Relaxed structures from a DFT study of an N vacancy near the interface of Al2O3 on Al0.25Ga0.75N(0001)

They can include metastable forms and reference structures, such as a clean host or a free molecule. Learned potentials proposed many of the starting structures, and made any amorphous part.

A periodic cell (Al71Ga56H4N74O79, charge +3), relaxed in r2SCAN:
284
Lattice="11.4785 0 0 -0.4415 11.47 0 -0.3357 -0.4538 23.5157" pbc="T T T"
N 3.488 0.886 0.006
N 2.522 3.998 0.109
N 10.934 4.788 0.096
N 7.84 5.5 0.07
N 0.794 10.09 0.054
N 0.363 1.678 0.193
N 8.729 2.39 0.156
N 4.704 6.3 0.199
N 6.921 8.581 0.188
N 3.946 9.334 0.246
N 6.541 0.139 0.319
N 1.728 7.078 0.269
N 10.034 7.844 0.318
N 9.111 10.92 0.329
N 5.599 3.161 0.623
Al 5.156 1.362 0.743
Ga 2.183 2.175 0.711
Ga 10.488 3 0.732
Ga 7.436 3.738 0.687
Ga 2.551 10.614 0.736
Ga 4.257 4.526 0.767
Ga 1.199 5.256 0.777
Ga 9.575 6.008 0.791
Ga 6.537 6.762 0.773
Al 3.474 7.587 0.828
Ga 0.346 8.352 0.829
Ga 10.952 11.334 0.791
Al 8.283 0.709 0.879
Ga 8.665 9.091 0.887
Al 5.666 9.815 0.854
N 5.151 1.299 2.729
N 2.159 2.164 2.703
N 10.524 2.959 2.702
Ga 5.632 3.172 2.672
N 1.225 5.299 2.748
N 6.517 6.786 2.745
N 3.39 7.562 2.728
N 2.535 10.659 2.715
N 10.943 11.367 2.744
N 8.235 0.678 2.77
N 7.457 3.731 2.77
N 4.27 4.524 2.796
N 9.608 6.014 2.76
N 0.388 8.299 2.78
N 8.722 9.087 2.813
N 5.661 9.875 2.753
Al 6.511 0.156 3.343
Al 3.422 0.909 3.332
Ga 0.369 1.685 3.337
Ga 8.759 2.453 3.349
Ga 2.517 3.97 3.329
Ga 7.838 5.513 3.349
Ga 4.745 6.303 3.339
Ga 3.86 9.367 3.323
Ga 10.939 4.742 3.356
Al 1.672 7.041 3.354
Ga 10.069 7.807 3.358
Ga 6.957 8.569 3.389
Ga 0.794 10.103 3.374
Ga 9.165 10.882 3.381
N 6.544 0.167 5.253
N 3.381 0.882 5.264
N 0.334 1.703 5.307
N 8.819 2.445 5.324
N 2.51 3.959 5.297
N 10.907 4.694 5.336
N 7.812 5.56 5.318
N 4.796 6.347 5.313
N 1.661 7.028 5.267
N 10.035 7.845 5.32
N 3.84 9.406 5.292
N 0.807 10.113 5.329
N 9.17 10.836 5.343
N 6.998 8.545 5.352
Ga 9.649 6.069 5.934
Al 6.535 6.813 5.937
Ga 3.393 7.637 5.925
Ga 0.339 8.326 5.939
Al 8.741 9.086 5.935
Ga 5.648 9.801 5.927
Al 2.502 10.589 5.934
Ga 11.385 -0.095 5.967
Ga 8.309 0.656 5.965
Ga 5.087 1.048 6.022
Ga 2.085 2.178 5.982
Al 10.566 2.934 5.962
Ga 7.799 3.84 6.035
Ga 4.036 4.779 5.987
Ga 1.163 5.275 5.964
N 4.272 4.497 7.821
N 6.54 6.81 7.808
N 8.759 9.093 7.827
N 2.57 10.606 7.824
N -0.053 -0.056 7.92
N 8.295 0.697 7.902
N 5.166 1.442 7.85
N 2.059 2.223 7.936
N 10.507 2.899 7.864
N 7.456 3.696 7.873
N 1.256 5.223 7.924
N 9.623 6.008 7.866
N 3.434 7.624 7.865
N 0.352 8.31 7.881
N 5.588 9.876 7.863
Ga 5.637 3.237 8.432
Ga 6.534 0.171 8.545
Al 8.779 2.418 8.505
Al 2.553 3.958 8.514
Ga 10.91 4.716 8.534
Ga 7.852 5.561 8.515
Ga 4.774 6.336 8.45
Ga 1.677 7.056 8.528
Ga 10.066 7.797 8.529
Ga 6.978 8.625 8.468
Al 3.858 9.379 8.491
Ga 9.211 10.867 8.527
Ga 3.367 0.911 8.554
Al 0.33 1.675 8.572
Ga 0.803 10.086 8.556
N 5.612 3.269 10.346
N 4.77 6.279 10.34
N 8.786 2.46 10.365
N 2.662 3.978 10.396
N 7.818 5.536 10.433
N 6.941 8.696 10.387
N 3.858 9.411 10.371
N 6.463 0.204 10.476
N 3.371 0.889 10.491
N 0.308 1.678 10.502
N 10.885 4.695 10.487
N 1.697 7.031 10.482
N 10.066 7.759 10.46
N 0.851 10.043 10.504
N 9.217 10.879 10.459
Ga 7.414 3.713 10.931
Ga 1.244 5.206 10.911
Ga 5.128 1.515 11.045
Al 4.393 4.561 10.995
Ga 6.504 6.863 10.99
Ga 3.493 7.6 10.999
Ga 8.751 9.103 11.031
Al 5.595 9.901 11.013
Ga 8.288 0.673 11.095
Ga 2.083 2.228 11.095
Al 10.47 2.929 11.069
Al 2.553 10.59 11.125
Ga -0.058 -0.19 11.212
Ga 9.554 6.014 11.199
Ga 0.343 8.258 11.168
H 8.297 0.662 12.624
O 7.347 3.36 12.745
O 4.781 4.779 12.731
O 1.192 5.001 12.728
O 6.601 7.343 12.741
O 5.331 9.905 12.74
O 4.735 2.042 12.835
O 3.878 7.469 12.787
O 9.07 8.95 12.838
O 10.416 2.983 12.879
O 2.585 10.769 12.902
O 1.868 2.433 12.993
O 9.017 6.108 13.006
O 0.246 7.874 13.048
O -0.247 10.721 12.998
Al 5.702 3.398 13.622
Al 8.156 7.639 13.583
Al 0.513 3.589 13.688
Al 5.322 8.294 13.717
Al 8.77 2.851 13.756
Al 4.004 6.019 13.814
Al 0.861 6.384 13.796
Al 4.156 10.738 13.84
Al 3.319 2.176 13.985
Al 10.574 9.177 13.977
Al 1.14 11.149 14.193
O 8.699 1.28 14.617
O -0.339 5.339 14.59
O 2.422 6.174 14.667
O 5.562 0.406 14.799
O 4.144 3.579 14.801
Al 9.363 5.708 14.788
O 6.967 8.57 14.763
O 5.111 6.772 14.927
O 4.236 9.308 14.871
O 3.115 0.673 14.964
O 9.64 7.603 14.984
O 0.44 0.797 15.072
O 6.701 2.921 15.071
O 9.052 3.955 15.052
O 0.749 9.643 15.126
O 9.474 10.188 15.132
Al 10.165 0.439 15.267
Al 7.056 1.094 15.432
O 0.875 3.354 15.415
O 7.559 5.878 15.47
Al 7.996 9.554 15.86
Al 6.521 7.234 16.012
Al 7.524 4.163 16.139
Al 4.531 0.75 16.325
Al -0.105 4.747 16.339
Al 2.359 6.366 16.431
O 7.27 11.028 16.421
Al 0.532 1.934 16.541
Al 4.347 3.887 16.541
Al 4.031 9.039 16.56
O 10.298 1.286 16.791
O 9.756 5.697 16.818
O 2.518 8.111 16.758
Al 0.992 9.124 16.783
O 0.74 6.156 16.88
Al 9.664 7.482 16.901
O 6.142 1.361 17.03
O 3.792 2.276 17.03
O 7.998 8.164 16.98
O 5.933 4.505 17.119
O 5.319 7.965 17.222
O 3.263 5.111 17.293
O 10.811 8.79 17.314
O 3.946 10.678 17.296
O -0.211 3.417 17.558
O 8.469 3.723 17.661
Al 7.15 0.312 17.934
O 1.52 1.321 17.982
Al 9.591 2.399 17.955
O 1.574 9.826 18.375
Al 9.076 5.266 18.549
Al 3.115 2.189 18.638
O 8.458 1.14 18.676
Al 5.897 4.631 18.902
O 9.725 7.117 18.873
Al 5.067 7.611 18.939
Al 10.261 9.212 18.982
Al 1.501 -0.089 19.122
O 5.887 10.734 19.096
O 2.096 3.578 19.209
Al 2.925 5.221 19.218
O 8.666 10.038 19.213
Al 4.072 10.591 19.203
O -0.645 10.93 19.201
O 4.803 3.247 19.334
Al 0.259 3.369 19.342
O 4.654 5.941 19.29
O 3.742 8.748 19.276
O 1.683 6.563 19.358
O 3.397 0.578 19.478
O 10.551 2.062 19.483
O 10.621 4.837 19.526
Al 1.945 8.369 19.521
Al 9.826 0.399 19.563
O 7.496 5.141 19.555
Al -0.181 6.582 19.698
Al 7.09 9.626 19.727
O 6.494 8.025 19.808
O 0.117 8.44 19.958
O 1.592 -0.321 21.026
Al 5.199 2.882 21.029
O 3.043 5.038 21.148
O 0.549 3.518 21.222
O 3.986 10.546 21.185
O 9.253 0.533 21.292
O 6.623 1.984 21.329
O 2.045 8.595 21.346
Al 3.21 0.401 21.526
O 3.523 2.255 21.474
O 8.891 3.752 21.461
O 5.755 4.613 21.454
Al 7.557 5.035 21.483
O 10.815 6.289 21.464
O 7.212 9.681 21.506
O 8 6.825 21.604
O 4.819 7.55 21.601
O 10.004 9.197 21.617
Al 0.468 9.523 21.611
Al 2.251 3.559 21.73
Al 10.57 4.46 21.672
Al 6.617 7.991 21.741
Al 8.292 2.029 21.765
Al 4.46 5.805 21.834
Al 3.671 8.929 21.882
Al 9.614 7.456 21.998
Al 8.731 10.394 22.019
H 0.025 1.204 22.686
H 6.232 -0.332 22.808
H 1.355 6.65 22.763

A periodic cell (Al71Ga56H4N74O79, charge -1), relaxed in r2SCAN:
284
Lattice="11.4785 0 0 -0.4415 11.47 0 -0.3357 -0.4538 23.5157" pbc="T T T"
N 7.851 5.489 0.044
N 8.757 2.371 0.097
N 2.555 3.981 0.092
N 0.811 10.072 0.073
N 0.378 1.673 0.222
N 10.976 4.788 0.154
N 4.72 6.24 0.185
N 6.926 8.564 0.198
N 6.562 0.112 0.286
N 1.749 7.06 0.313
N 10.051 7.827 0.341
N 3.953 9.298 0.277
N 9.13 10.903 0.329
Al 5.194 1.414 0.624
Ga 7.374 3.688 0.586
Ga 2.206 2.191 0.748
Ga 4.429 4.325 0.713
Ga 10.486 2.991 0.761
Ga 1.271 5.221 0.841
Ga 9.569 5.984 0.83
Ga 6.522 6.727 0.798
Ga 2.574 10.613 0.774
Ga 10.97 11.329 0.817
Al 8.296 0.705 0.861
Al 3.512 7.522 0.873
Ga 0.366 8.335 0.875
Ga 8.67 9.076 0.908
Al 5.673 9.81 0.876
N 5.168 1.39 2.589
N 7.38 3.719 2.613
N 8.236 0.684 2.74
N 2.156 2.202 2.731
N 10.494 2.969 2.716
Ga 5.438 3.369 2.715
N 2.55 10.689 2.738
N 1.26 5.291 2.798
N 9.584 6.008 2.784
N 6.489 6.791 2.76
N 3.405 7.537 2.769
N 0.389 8.306 2.818
N 8.715 9.09 2.823
N 5.655 9.901 2.76
N 10.945 11.376 2.759
Al 6.489 0.221 3.326
Al 3.466 0.972 3.34
Ga 8.686 2.484 3.348
Ga 0.356 1.708 3.369
Ga 10.935 4.746 3.393
Ga 7.782 5.469 3.366
Al 1.679 7.044 3.41
Ga 10.052 7.802 3.399
Ga 6.94 8.581 3.422
Ga 3.863 9.374 3.361
Ga 0.807 10.127 3.413
Ga 9.153 10.898 3.391
Ga 2.532 3.973 3.515
Ga 4.755 6.313 3.524
N 4.391 4.434 3.854
N 6.507 0.212 5.231
N 3.445 0.997 5.269
N 0.272 1.729 5.328
N 8.743 2.487 5.31
N 7.698 5.5 5.328
N 1.626 7.068 5.311
N 3.81 9.46 5.31
N 9.158 10.847 5.347
N 10.848 4.731 5.354
N 9.994 7.839 5.352
N 6.979 8.594 5.375
N 0.822 10.165 5.362
N 2.345 3.997 5.463
N 4.758 6.511 5.472
Ga 4.2 4.619 5.799
Ga 8.269 0.692 5.917
Ga 5.273 1.62 5.895
Ga 7.233 3.632 5.921
Ga 9.512 6.013 5.925
Ga 0.311 8.359 5.949
Al 8.714 9.106 5.941
Ga 5.61 9.911 5.916
Al 2.557 10.717 5.932
Ga 11.363 -0.064 5.968
Ga 2.051 2.2 5.995
Al 10.457 2.976 5.952
Ga 1.108 5.31 6.02
Al 6.505 6.85 5.965
Ga 3.366 7.688 5.983
N 4.251 4.519 7.789
N 6.53 6.84 7.846
N 8.733 9.124 7.84
N 2.548 10.644 7.837
N -0.083 -0.028 7.932
N 8.268 0.724 7.887
N 5.144 1.474 7.875
N 10.472 2.924 7.871
N 7.416 3.716 7.901
N 9.583 6.032 7.873
N 3.387 7.672 7.929
N 0.315 8.349 7.902
N 5.564 9.903 7.872
N 2.028 2.236 7.969
N 1.202 5.27 7.988
Ga 5.599 3.268 8.444
Ga 4.732 6.326 8.395
Ga 6.482 0.222 8.503
Ga 3.386 0.952 8.522
Al 8.723 2.466 8.471
Al 2.547 3.996 8.457
Ga 10.864 4.739 8.528
Ga 7.814 5.533 8.482
Ga 1.641 7.092 8.544
Ga 10.028 7.812 8.512
Ga 6.943 8.651 8.458
Al 3.836 9.42 8.494
Ga 0.789 10.126 8.541
Ga 9.173 10.906 8.51
Al 0.303 1.708 8.561
N 4.746 6.297 10.331
N 8.76 2.48 10.361
N 5.581 3.295 10.389
N 2.639 4.003 10.383
N 7.793 5.552 10.436
N 6.921 8.723 10.393
N 3.842 9.445 10.39
N 6.447 0.227 10.473
N 3.354 0.91 10.499
N 0.283 1.7 10.512
N 10.85 4.711 10.499
N 1.672 7.054 10.514
N 10.042 7.775 10.465
N 0.835 10.067 10.512
N 9.198 10.901 10.461
Ga 7.385 3.731 10.923
Ga 1.217 5.216 10.885
Ga 5.11 1.535 11.033
Al 4.363 4.585 10.99
Ga 6.482 6.883 10.956
Ga 3.481 7.621 10.976
Ga 8.73 9.125 11.012
Al 5.582 9.934 11.004
Ga 8.262 0.702 11.075
Ga 2.072 2.253 11.062
Al 10.438 2.944 11.06
Al 2.537 10.622 11.123
Ga -0.076 -0.166 11.195
Ga 9.52 6.024 11.184
Ga 0.319 8.28 11.158
H 8.291 0.704 12.61
O 1.155 4.995 12.718
O 6.59 7.35 12.73
O 5.335 9.926 12.746
O 7.328 3.377 12.761
O 4.727 4.771 12.757
O 3.873 7.496 12.781
O 9.057 8.967 12.834
O 4.734 2.025 12.863
O 10.399 2.978 12.885
O 2.581 10.788 12.919
O 1.872 2.436 12.992
O 8.994 6.112 13.019
O -0.257 10.728 12.999
O 0.221 7.882 13.06
Al 5.685 3.393 13.637
Al 8.149 7.648 13.56
Al 0.513 3.569 13.67
Al 5.319 8.305 13.7
Al 8.751 2.852 13.758
Al 3.988 6.048 13.8
Al 0.832 6.376 13.782
Al 4.16 10.751 13.847
Al 3.316 2.173 13.996
Al 10.567 9.189 13.957
Al 1.141 11.154 14.187
O 8.692 1.28 14.634
O -0.365 5.349 14.597
O 2.404 6.172 14.647
O 5.55 0.405 14.833
Al 9.333 5.704 14.801
O 6.965 8.563 14.762
O 4.152 3.537 14.857
O 5.099 6.781 14.923
O 4.241 9.312 14.871
O 3.106 0.689 15.001
O 9.602 7.604 14.99
O 0.449 0.808 15.053
O 6.691 2.912 15.094
O 9.027 3.953 15.061
O 0.755 9.651 15.124
O 9.477 10.196 15.128
Al 10.177 0.448 15.255
O 0.873 3.357 15.4
Al 7.049 1.087 15.452
O 7.522 5.849 15.53
Al 8.003 9.546 15.853
Al 6.511 7.233 16.015
Al 7.5 4.136 16.194
Al -0.108 4.74 16.331
Al 4.517 0.758 16.371
Al 2.363 6.349 16.417
O 7.259 11.008 16.42
Al 0.566 1.928 16.554
Al 4.36 3.858 16.603
Al 4.038 9.028 16.561
O 2.526 8.096 16.724
O 10.325 1.278 16.776
O 9.751 5.696 16.814
Al 1.001 9.105 16.771
O 0.745 6.146 16.868
Al 9.655 7.478 16.907
O 7.992 8.169 16.985
O 6.156 1.346 17.056
O 3.813 2.265 17.145
O 5.941 4.421 17.243
O 5.321 7.949 17.226
O 3.274 5.117 17.283
O 10.818 8.777 17.29
O 3.969 10.656 17.3
O -0.2 3.404 17.543
O 8.502 3.695 17.665
Al 7.163 0.29 17.95
Al 9.621 2.377 17.949
O 1.515 1.311 17.989
O 1.582 9.79 18.356
Al 9.097 5.248 18.547
O 8.514 1.085 18.634
Al 3.266 2.225 18.836
O 9.74 7.139 18.861
Al 5.076 7.577 18.947
Al 10.282 9.184 18.973
Al 1.531 -0.102 19.089
Al 5.908 4.551 19.079
O 5.91 10.697 19.102
O 2.101 3.596 19.186
Al 2.929 5.219 19.237
O 8.691 10.002 19.212
Al 4.093 10.554 19.221
O -0.623 10.905 19.151
Al 0.276 3.376 19.335
O 4.652 5.916 19.29
O 1.695 6.562 19.349
O 3.749 8.722 19.258
O 3.402 0.494 19.449
Al 9.868 0.373 19.549
O 10.564 2.061 19.481
O 4.796 3.178 19.508
O 10.664 4.863 19.454
Al 1.956 8.36 19.531
O 7.559 5.141 19.555
Al -0.17 6.573 19.692
Al 7.118 9.591 19.732
O 6.503 8 19.81
O 0.134 8.424 19.956
O 1.576 -0.372 21.006
O 6.836 2.031 21.005
O 0.549 3.539 21.21
O 3.052 5.027 21.152
O 3.979 10.512 21.198
O 9.338 0.499 21.277
O 3.36 2.172 21.343
Al 5.303 2.791 21.331
O 5.822 4.679 21.349
O 2.057 8.567 21.355
Al 3.163 0.361 21.542
O 8.978 3.786 21.471
Al 7.615 5.049 21.493
O 10.833 6.279 21.462
O 7.245 9.662 21.503
O 8.036 6.845 21.6
O 4.827 7.543 21.598
O 10.035 9.176 21.626
Al 0.481 9.496 21.637
Al 8.393 2.034 21.709
Al 2.25 3.539 21.736
Al 10.622 4.468 21.769
Al 4.481 5.782 21.841
Al 6.629 7.976 21.769
Al 3.674 8.901 21.927
Al 9.642 7.445 22.031
Al 8.765 10.378 22.027
H 0.044 1.201 22.715
H 6.278 -0.393 22.778
H 1.385 6.624 22.808
N 5.336 2.595 23.275
N 3.146 0.414 23.511

A periodic cell (Al71Ga56H4N74O79, charge +3), relaxed in HSE06:
284
Lattice="11.4785 0 0 -0.4415 11.47 0 -0.3357 -0.4538 23.5157" pbc="T T T"
N 3.486 0.885 0.006
N 2.522 3.996 0.106
N 10.935 4.787 0.1
N 7.837 5.498 0.075
N 0.793 10.089 0.058
N 0.363 1.677 0.202
N 8.729 2.389 0.161
N 4.702 6.299 0.201
N 6.919 8.581 0.192
N 3.943 9.334 0.247
N 6.539 0.137 0.325
N 1.728 7.078 0.275
N 10.033 7.843 0.32
N 9.111 10.92 0.328
N 5.596 3.159 0.627
Al 5.154 1.359 0.746
Ga 2.185 2.175 0.713
Ga 10.488 2.998 0.737
Ga 7.434 3.735 0.688
Ga 2.55 10.615 0.737
Ga 4.254 4.524 0.767
Ga 1.2 5.255 0.779
Ga 9.574 6.007 0.79
Ga 6.534 6.762 0.774
Al 3.473 7.586 0.831
Ga 0.346 8.351 0.832
Ga 10.951 11.334 0.795
Al 8.282 0.707 0.883
Ga 8.664 9.092 0.887
Al 5.664 9.813 0.858
N 5.149 1.301 2.733
N 2.158 2.164 2.705
N 10.522 2.958 2.706
Ga 5.63 3.171 2.665
N 1.225 5.296 2.75
N 6.516 6.785 2.746
N 3.39 7.563 2.732
N 2.534 10.659 2.715
N 10.942 11.366 2.747
N 8.235 0.676 2.773
N 7.453 3.729 2.771
N 4.271 4.522 2.796
N 9.607 6.014 2.761
N 0.386 8.299 2.783
N 8.721 9.086 2.813
N 5.659 9.872 2.756
Al 6.51 0.154 3.341
Al 3.42 0.908 3.333
Ga 0.368 1.684 3.338
Ga 8.756 2.453 3.349
Ga 2.519 3.97 3.332
Ga 7.836 5.512 3.348
Ga 4.744 6.302 3.339
Ga 3.858 9.369 3.323
Ga 10.937 4.742 3.357
Al 1.671 7.04 3.354
Ga 10.067 7.807 3.358
Ga 6.957 8.567 3.389
Ga 0.793 10.103 3.375
Ga 9.164 10.879 3.383
N 6.543 0.165 5.253
N 3.379 0.882 5.266
N 0.335 1.703 5.308
N 8.818 2.445 5.324
N 2.509 3.962 5.3
N 10.902 4.696 5.337
N 7.812 5.559 5.319
N 4.794 6.348 5.314
N 1.661 7.028 5.268
N 10.036 7.847 5.32
N 3.839 9.409 5.292
N 0.805 10.114 5.33
N 9.169 10.836 5.345
N 6.999 8.543 5.351
Ga 9.645 6.074 5.933
Al 6.535 6.812 5.938
Ga 3.392 7.642 5.923
Ga 0.339 8.327 5.938
Al 8.741 9.086 5.935
Ga 5.649 9.799 5.924
Al 2.498 10.589 5.932
Ga 11.384 -0.094 5.968
Ga 8.308 0.656 5.963
Ga 5.081 1.029 6.027
Ga 2.084 2.18 5.983
Al 10.566 2.932 5.959
Ga 7.817 3.845 6.042
Ga 4.022 4.792 5.996
Ga 1.158 5.274 5.962
N 5.164 1.442 7.848
N 4.27 4.499 7.823
N 6.538 6.809 7.809
N 8.758 9.095 7.827
N 2.569 10.608 7.822
N -0.053 -0.054 7.92
N 8.293 0.698 7.901
N 2.059 2.224 7.935
N 10.506 2.901 7.861
N 7.453 3.699 7.872
N 1.254 5.224 7.922
N 9.622 6.009 7.864
N 3.433 7.624 7.864
N 0.352 8.311 7.88
N 5.588 9.878 7.859
Ga 5.634 3.237 8.432
Ga 6.532 0.172 8.545
Al 8.778 2.419 8.502
Al 2.55 3.96 8.516
Ga 10.909 4.716 8.531
Ga 7.852 5.561 8.516
Ga 4.773 6.336 8.453
Ga 1.677 7.057 8.527
Ga 10.066 7.798 8.526
Ga 6.976 8.626 8.465
Al 3.858 9.381 8.486
Ga 9.211 10.87 8.525
Ga 3.366 0.912 8.553
Al 0.328 1.677 8.571
Ga 0.803 10.087 8.554
N 5.609 3.27 10.344
N 4.771 6.28 10.343
N 8.784 2.467 10.358
N 2.659 3.979 10.397
N 7.815 5.538 10.432
N 6.94 8.7 10.383
N 3.858 9.413 10.366
N 6.463 0.207 10.474
N 3.37 0.892 10.488
N 0.307 1.679 10.503
N 10.882 4.699 10.482
N 1.698 7.03 10.48
N 10.066 7.76 10.457
N 0.851 10.042 10.502
N 9.218 10.88 10.458
Ga 7.411 3.715 10.929
Ga 1.24 5.206 10.91
Ga 5.127 1.515 11.041
Al 4.391 4.56 10.997
Ga 6.505 6.868 10.99
Ga 3.493 7.601 10.994
Ga 8.751 9.105 11.028
Al 5.593 9.904 11.01
Ga 8.291 0.68 11.086
Ga 2.082 2.23 11.095
Al 10.467 2.933 11.065
Al 2.552 10.592 11.12
Ga -0.057 -0.19 11.208
Ga 9.55 6.017 11.196
Ga 0.343 8.257 11.166
H 8.315 0.692 12.619
O 7.34 3.357 12.74
O 4.77 4.773 12.738
O 1.177 4.998 12.726
O 6.607 7.357 12.737
O 5.323 9.912 12.736
O 4.737 2.036 12.828
O 3.887 7.477 12.779
O 9.077 8.951 12.834
O 10.41 2.985 12.874
O 2.582 10.77 12.897
O 1.874 2.436 12.994
O 9.016 6.116 13.004
O 0.249 7.87 13.046
O -0.242 10.72 12.996
Al 5.699 3.387 13.624
Al 8.162 7.645 13.581
Al 0.507 3.586 13.684
Al 5.327 8.304 13.712
Al 8.76 2.85 13.756
Al 4.013 6.036 13.805
Al 0.859 6.379 13.796
Al 4.148 10.743 13.841
Al 3.326 2.161 13.98
Al 10.579 9.178 13.973
Al 1.138 11.14 14.193
O 8.704 1.278 14.614
O -0.344 5.344 14.589
O 2.429 6.17 14.656
O 5.565 0.407 14.796
O 4.158 3.546 14.809
Al 9.36 5.713 14.787
O 6.974 8.574 14.759
O 5.117 6.785 14.919
O 4.241 9.313 14.869
O 3.125 0.657 14.955
O 9.048 3.962 15.044
O 9.633 7.606 14.984
O 0.447 0.789 15.079
O 6.717 2.916 15.065
O 0.745 9.635 15.126
O 9.481 10.191 15.126
Al 10.17 0.44 15.266
Al 7.061 1.089 15.427
O 0.85 3.349 15.41
O 7.558 5.881 15.483
Al 8.008 9.552 15.851
Al 6.525 7.243 16.005
Al 7.529 4.163 16.139
Al 4.54 0.741 16.323
Al -0.11 4.745 16.334
Al 2.365 6.355 16.423
O 7.28 11.025 16.411
Al 0.527 1.934 16.543
Al 4.354 3.867 16.548
Al 4.032 9.033 16.556
O 2.52 8.103 16.747
O 10.3 1.291 16.785
O 9.758 5.695 16.816
Al 0.99 9.107 16.779
O 0.748 6.147 16.865
Al 9.659 7.478 16.902
O 6.15 1.348 17.022
O 3.796 2.259 17.039
O 7.999 8.17 16.976
O 5.937 4.488 17.123
O 5.32 7.962 17.22
O 3.266 5.099 17.288
O 10.809 8.781 17.316
O 3.949 10.671 17.295
O -0.208 3.417 17.561
O 8.476 3.722 17.659
Al 7.158 0.299 17.924
O 1.515 1.32 17.988
Al 9.595 2.397 17.953
O 1.566 9.814 18.37
Al 9.08 5.26 18.549
Al 3.106 2.181 18.639
O 8.465 1.129 18.665
Al 5.897 4.632 18.903
O 9.725 7.107 18.869
Al 5.064 7.613 18.938
Al 10.267 9.213 18.982
Al 1.503 -0.098 19.12
O 5.891 10.729 19.09
O 2.096 3.573 19.216
Al 2.927 5.216 19.214
O 8.672 10.033 19.229
Al 4.072 10.585 19.199
O -0.645 10.93 19.202
O 4.802 3.254 19.337
Al 0.257 3.367 19.343
O 4.654 5.944 19.283
O 3.737 8.747 19.275
O 1.679 6.559 19.356
O 3.392 0.568 19.475
O 10.547 2.063 19.481
O 10.62 4.834 19.528
Al 1.941 8.365 19.522
Al 9.825 0.398 19.565
O 7.497 5.134 19.556
Al -0.186 6.577 19.698
Al 7.091 9.627 19.733
O 6.485 8.032 19.815
O 0.112 8.435 19.962
O 1.594 -0.328 21.024
Al 5.196 2.89 21.029
O 3.048 5.035 21.145
O 0.548 3.52 21.222
O 3.983 10.543 21.182
O 9.246 0.534 21.292
O 6.623 2.003 21.336
O 2.042 8.592 21.345
Al 3.209 0.395 21.523
O 3.522 2.25 21.469
O 8.891 3.753 21.469
O 5.753 4.62 21.454
Al 7.556 5.034 21.485
O 10.805 6.286 21.463
O 7.214 9.678 21.51
O 7.994 6.825 21.608
O 4.816 7.55 21.605
O 10.007 9.196 21.625
Al 0.468 9.521 21.614
Al 2.252 3.557 21.723
Al 10.569 4.459 21.675
Al 6.614 7.99 21.745
Al 8.289 2.031 21.772
Al 4.459 5.807 21.836
Al 3.667 8.928 21.88
Al 9.61 7.455 22
Al 8.732 10.393 22.017
H 0.024 1.203 22.698
H 6.232 -0.337 22.816
H 1.36 6.652 22.771
